{"compound": "beta-silicon nitride", "space_group": "No. 176", "system": "interstitial rhodium, charge -2, spin 1/2, about C3h symmetry, nucleus: Rh with 3 Si at 2.45 to 2.47 Å and 3 N at 2.55 to 2.58 Å, part of the defect and with the most spin", "method": "DD-PBE0 on HSE06 geometries", "remark": "transition-metal guests' couplings missed their lab check; this charge is never the stable one; the orbital term is left out, and may be large", "anisotropic ¹⁰³Rh hyperfine constant b (A∥ = a + 2b) [MHz]": 0.89}